Calculated properties

* hydroxylated α-Al2O3(0001) with 15.3 bridging OH per nm², reaction O-H* + SiHMe(OEt)2 → O-SiHMe(OEt)* + EtOH (first ligand exchange), simulation box cross-sectional area: 1.37 nm2: r2SCAN+rVV10 (remark: not checked against measurements) reactant adsorption energy (negative if bound) -0.95 eV, ΔE from infinitely separated reactants to infinitely separated products -0.24 eV, reaction energy from separated reactants to separated products at the most favorable site found -0.46 eV, pre-desorption reaction energy E_rxn (vs. separated reactants) -1.06 eV, desorption energy of the gas-phase product 0.81 eV
* ordinary Ge-Ge bond with one extra F, near the interface of GeO2 with Ge(001), d_int = 1.1 Å (in Ge, from interface #1): TASK (remark: one site in one model; the same calculation in HSE06 missed its lab check) (+1/-1) charge transition level above the Ge VBM 0.08 eV
* ZnInGaO4 (IGZO) in R3m, N_O center, ordered cell, O site with 3×Ga + 1×Zn coordination, neutral charge state, 1 unpaired e⁻, 1e20 defects/cm³, at 300 K, RTA solution of the BTE: r2SCAN + T-matrix and Boltzmann transport (remark: this method missed its lab check; leaves out scattering by the defect's spin or reorientation; the real, disordered material conducts heat much less well) cutoff phonon mean free path for 50% accumulation of κ_lat 150 nm
* monoclinic zirconium(IV) oxide, As_O center, O site, CN = 3 (Zr), d_avg = 2.09 Å, M = 1 μB (q = +2), 0 μB (q = +1): DD-r2SCAN (remark: it has rearranged away from the named sites; one charge is never the lowest (negative U); such values missed their lab check) lattice relaxation energy in charge state +2, starting from the relaxed structure of charge state +1 1.10 eV, Huang–Rhys factor on the q = +2 potential energy surface, starting from the q = +1 structure 26, effective mode energy in charge state +2, one-dimensional +2/+1 configuration coordinate 36 meV, lattice relaxation energy in charge state +1, starting from the relaxed structure of charge state +2 0.93 eV, Huang–Rhys factor on the q = +1 potential energy surface, starting from the q = +2 structure 29, effective mode energy in charge state +1, one-dimensional +2/+1 configuration coordinate 25 meV
* pristine (0001) facet of β-phase Si3N4, surface N atom (bonded to 2 Si, and to Si of the adsorbate; 0.2 Å below the adsorbate-free surface's top heavy atom) beside reacted SiHMe3 (split into C2H7Si (on N and Si) and CH3 (on Si)), adsorbate coverage of 0.67 per nm²: r2SCAN+rVV10 (remark: the surface is metastable, as it has a lower form; other products may be lower) shortest N–Si bond length 1.75 Å, longest N–Si bond 1.78 Å, d(N–Si_ads) 1.72 Å
* gas-phase reaction CuF → Cu + F: CCSD(T)//PBE0-D3(BJ) (remark: a large T1 diagnostic; the program warned about an electronic state) enthalpy change for the reaction at 298 K 408.7 kJ mol⁻¹
* amorphous mixed oxide of indium, gallium and zinc in the atomic proportions 1:4:1, O atom (bonded to 2 Ga and 1 Zn; 2.42 Å from the defect) at an O vacancy (charge +2; the missing O was bonded to 2 Ga and 1 Zn; nearest metals Ga at 2.1 Å, Ga at 2.4 Å, Ga at 2.8 Å, Ga at 3.0 Å and Zn at 3.2 Å): DFT-r2SCAN (remark: such values missed their lab check; a learned potential made the glass) ¹⁷O C_Q 5.13 MHz, η (EFG) 0.32
* gas-phase ligand exchange Ta(N(CH3)2)5 + AlH(CH3)2 → TaH(N(CH3)2)4 + Al(N(CH3)2)(CH3)2: ωB97M-V//ωB97X-D3(BJ) (remark: not checked against measurements) molar reaction enthalpy Δ_rH at T = 298 K -30.6 kJ mol⁻¹, reaction Gibbs free energy (T = 100 °C, p = 1 bar) -37.6 kJ mol⁻¹, reaction Gibbs free energy (T = 200 °C, p = 1 bar) -39.0 kJ mol⁻¹, reaction Gibbs free energy (T = 300 °C, p = 1 bar) -40.3 kJ mol⁻¹, reaction Gibbs free energy (T = 400 °C, p = 1 bar) -41.4 kJ mol⁻¹
* the reaction AlH2Cl* → AlHCl* + H* on Al-terminated D023-ZrAl3(110): RPBE//rev-vdW-DF2 (remark: this method puts whole depositions too far uphill) reaction energy E_rxn, non-interacting separate adsorbates 0.16 eV
* gaseous Fe(OAc)3⁺, triplet, cation of: tris(acetato)iron: ωB97X-D3(BJ) ZPVE 4.274 eV
* GaN (10-10) facet with one Ga–NH2 bond per top Ga and one N–H bond per top N, reaction NH2* + HCOOH → O2CH* + NH3 (surface group's replacement), simulation box cross-sectional area: 0.99 nm2: r2SCAN+rVV10 zero-point energy correction to the adsorption energy before reaction -0.01 eV, ZPE correction to the reaction energy from separated reactants to separated products -0.05 eV
* Cr diffusion along the (10-12)[1-210] symmetric tilt grain boundary in hcp Ru: DFT-r2SCAN (remark: this method missed its lab check; may depend on the cell's width) diffusion barrier of the Cr interstitial or interstitialcy along [10-1-1] 2.42 eV
* cubic yttrium sesquioxide, Ge_Y–Zr_Y pair, charge +1, spin 1/2, on the Y site with 6 O at a mean 2.28 Å and the Y site with 6 O at a mean 2.28 Å, about C1 symmetry, nucleus: O with 1 Ge at 1.90 Å and 3 Y at 2.37 to 2.52 Å, 1.9 Å from the atom with the most spin: PBEsol on HSE06 geometries (remark: this charge is never the stable one) isotropic hyperfine interaction with the oxygen-17 nucleus -78.9 MHz, A_dip(¹⁷O) (A∥ = A_iso + 2A_dip) -18.4 MHz, ¹⁷O quadrupolar coupling constant C_Q -4.48 MHz, atomic spin population (Voronoi partitioning) 0.123 electrons
* aqueous cleavage of the Si-O bond of Si-OH at a corner of the cage Si4O6, whose other corners bear H (a cluster model of SiO2) by F⁻, 3 additional explicit water molecules, 1 M etchant, associative pathway, not the lowest path found: r2SCAN-D4/SMD//B3LYP-D4 (remark: this method missed its lab check) Gibbs free energy barrier at 25 °C (largest rise from the reactants or any preceding minimum) 109.2 kJ mol⁻¹
* the Zr adatom on Si-terminated C49 ZrSi2(110), top atoms shifted to the lowest form found in the cut's own cell: DFT-PBEsol (remark: the same calculation in r2SCAN missed its lab check on pure metals' adatoms; its lowest form is Si vacancy plus Zr on Si's site plus 2 × Si adatom; a lower path may exist; this form of the face wouldn't be stable in equilibrium) barrier height for migration along the [001] direction 1.36 eV, diffusion activation energy Q = E_f + E_m along [001], stoichiometric crystal at 300 °C 2.20 eV, transition-state energy relative to the unreconstructed defect for migration along [001] 0.30 eV, migration energy perpendicular to [001] 2.98 eV, Arrhenius activation energy for diffusion (formation + migration) at right angles to [001], stoichiometric material at 300 °C 3.81 eV, transition-state energy above the lowest-lying metastable state on the migration path across [001] 1.92 eV
* zincblende gallium monoarsenide, Ir_Ga center, most favourable atomic arrangement for each defect charge: DFT-r2SCAN (remark: the spin is unsure) lowest eigenvalue of the elastic dipole tensor in charge state 0 (positive for lattice expansion) -4.4 eV, P_2 (q = 0), elastic dipole tensor eigenvalue with P_1 ≤ P_2 ≤ P_3 (positive for expansion) 0.9 eV, maximum eigenvalue of the elastic dipole tensor P_ij for q = 0 (positive = expansive) 0.9 eV
* Si2H6(ad) → 2 SiH3(ad) on Mo(110) ((CH3)3CN precoverage: 1.7 nm⁻²), slab area 1.75 × 10⁻¹⁴ cm² per cell: harmonic transition-state theory on RPBE//rev-vdW-DF2 (remark: the path may rise further; only an estimate, as no saddle converged; further bonds break past the saddle) log₁₀ of the reaction probability per gas-surface collision at 300 °C, without blocking by the layer -15.9
* Er-substituted polar orthorhombic ZrO2 with Er on 6.25% of cation sites and 1.56% of the O sites vacant to compensate it, (111) film with ε_xx = ε_yy = -2% in the film plane, one Zr30Er2O63 SQS supercell, homogeneous reversal via space group Pbcm, O atoms traversing the cation planes: DFT-PBEsol (remark: the same calculation in r2SCAN+rVV10 missed its lab check; real films switch at far lower fields) intrinsic coercive field from the maximum slope of the switching path, forward 14.7 MV/cm, intrinsic coercive field from max. dE/dP along the path, backward switching 13.4 MV/cm
* Co substituting for Al at the coincidence interface of Al3Sc(111) with Ru(0001), substituting on the most open Al site, one solute atom per 0.87 nm², matched at 3:13 surface cells, rotated by 16.1°, Ru strained by 2.7% and 2.7%: DFT-r2SCAN (remark: not checked against measurements; an idealized interface, with no sites tried inside the Ru) segregation energy relative to a substitutional site in bulk Al3Sc (negative = favorable segregation) 0.19 eV
* Zn atom dissolved interstitially in amorphous NbN, relaxation started from the biggest holes in the network, averaged over sites: DFT-r2SCAN (remark: a learned potential made the glass) atoms-in-molecules (AIM) charge on Zn in its relaxed site 0.33 e, volume enclosed by the zero-flux surfaces around Zn at its equilibrium site 14.0 Å^3, local moment on the Zn atom at its resting site 0 μ_B, nearest-neighbour distance from Zn at its equilibrium position 2.14 Å
* Si(100)-(2×1), with one H on each dimer atom, band of the bend of CH bonded to two C (the 3rd highest in wavenumber of 9 such; 2 modes per cell) at the reacting site after the step Si-H* + SiPh(OMe)3 → Si-SiPh(OMe)2* + MeOH, 1.2 nm² cell: rev-vdW-DF2 (remark: the product may have lower forms) ω_harm (intensity-weighted mean) 1161 cm^-1
* single Ti adatom at a close-packed step on vicinal W(110): transition-state theory on PBEsol with r2SCAN+rVV10's prefactor (remark: the same calculation in r2SCAN+rVV10 missed its lab check on barriers) adatom jump rate per path on the terrace at 25 °C 14000 s⁻¹, adatom jump rate per path on the terrace at 100 °C 650000 s⁻¹, adatom jump rate per path on the terrace at 250 °C 5.4e+07 s⁻¹, adatom jump rate per path on the terrace at 400 °C 6.2e+08 s⁻¹
* ordered Mg0.5Zn0.5O in Pmc21, Gd_Zn center, alloy with ordered site occupancies: DFT-HSE06 (remark: a further charge may be stable; this method missed its lab check) highest stable defect charge state 1 e, lowest stable charge state 0.00 e
* otherwise clean GaAs(110), reaction H* + H* → H2(g) (recombinative desorption) at two bonded surface atoms (In-H and As-H), 1.35 nm² cell: ωB97M-V//r2SCAN+rVV10 (remark: r2SCAN+rVV10 missed its lab check on barriers; a higher saddle may lie on the way) activation energy E_a 1.74 eV, reverse reaction barrier relative to the adsorbed product state 1.77 eV